At the DFT-LDA level, a sheet of MnNiCl2I2 (Cm) (2 layers) shows a net spin moment of 1.14 μB per atom.